DFT results

Calculations on Pt on Al's site in wurtzite AlN [P63mc] (charge +2, spin 1/2, about Cs symmetry, nucleus: Al with 4 N at 1.87 to 1.96 Å, 3.25 Å from the atom with the most spin, mean of 2 alike) with PBEsol on HSE06 geometries yield a quadrupole coupling eQVzz/h of ²⁷Al of 5.34 MHz and a net spin on the atom (in its Voronoi cell) of 0.003 electrons.